Simulation summary

| formula | symmetry | system | functional | remark | surface energy [J/m2] | experiment |
|---|---|---|---|---|---|---|
| HfWO4 | Cmmm | (010) surface, 13.9 Å film | PET-OMat-S (machine-learned potential) | - | 1.08 | - |
| hexagonal BaAlSi | P$\bar{6}$m2 | (11$\bar{2}$0) surface, 8.6 Å thick layer | DFT-r2SCAN | - | 0.88 | - |
| tetragonal IrO$_{2}$ | P4$_{2}$/mnm | (100) surface, 11.4 Å thick layer | DFT-PBE | - | 1.93 | - |
| rhombohedral ordered In$_{0.4}$Ga$_{0.4}$Al$_{0.2}$As | R3m | (11$\bar{2}$0) surface, 4.2 Å thick layer | SevenNet-l3i5 (machine-learned potential) | - | 0.41 | - |
| orthorhombic perovskite CaRuO$_{3}$ | - | (100) surface, 5.5 Å thick layer | DFT-PBE | doubtful: it includes the strain energy of another functional's geometry | 1.19 | - |
| orthorhombic Cd$_{3}$SSe$_{2}$ | Imm2 | (010) surface, 6.4 Å thick layer | DFT-PBE | - | 0.31 | - |
| trigonal ordered ZnSe$_{0.5}$Te$_{0.5}$ | P3m1 | (11$\bar{2}$0) surface, 8.4 Å thick layer | PBEsol+D3(BJ) | doubtful: it includes the strain energy of another functional's geometry | 0.52 | - |
| orthorhombic TiVSi$_{4}$ | F222 | (110) surface, 6.0 Å thick layer | DFT-PBEsol | - | 2.64 | - |
| trigonal NaLi$_{2}$H$_{3}$ | P$\bar{3}$m1 | (10$\bar{1}$0) surface, 10.5 Å thick layer | DFT-PBEsol | - | 0.77 | - |
| orthorhombic LaAu | Cmcm | (010) surface, 11.4 Å thick layer | DFT-PBE | doubtful: it includes the strain energy of another functional's geometry | 0.90 | - |
| wurtzite CdO | - | (11$\bar{2}$0) surface, 7.3 Å thick layer | MACE-MPA-0 (machine-learned potential) | - | 0.70 | CdO (Fm-3m): mean surface energy = 0.5 J/m² (rough surface enthalpy from heat of dissolution of powder, heat of solution calorimetry) |
| dhcp Al | P63/mmc | (0001) surface, 4.7 Å film | SCAN | - | 0.88 | Al (Fm-3m): mean surface energy = 0.98 J/m² |
| trigonal Au$_{5}$CuSn$_{6}$ | P$\bar{3}$m1 | (10$\bar{1}$0) surface, 7.5 Å thick layer | PET-OMAD-S (machine-learned potential) | - | 0.68 | - |
| TiO2 | Pnma | (001) surface, 18.1 Å film | DFT-PBE | - | 0.73 | TiO2 (rutile, P42/mnm): mean surface energy = 2.2 J/m² (calorimetry) |
| Cr | Im-3m | (111) surface, 4.1 Å film | WC | doubtful: it includes the strain energy of another functional's geometry | 3.66 | Cr (Im-3m): mean surface energy = 2.3 J/m² (at the melting point) |
| tetragonal ordered Hf$_{0.5}$Zr$_{0.5}$N | I4$_{1}$/amd | (001) surface, 6.8 Å thick layer | PET-OMAD-S (machine-learned potential) | - | 1.42 | - |